Calculated properties

A neutral O vacancy (next to 3 In and 1 Mg) in MgCdIn4O8 (F-43m) (28-atom cell) was studied in PBEsol, where its mean radial shift ⟨Δr⟩ of the defect's first neighbours (negative if inward) equals 0.062 Å and its largest host-atom relaxation distance equals 0.407 Å.

A neutral Ga vacancy (site 1 of 2) in InGa4P5 (Imm2) (30-atom cell, from the pure elements) was studied in PBE, where its formation energy equals 4.22 eV.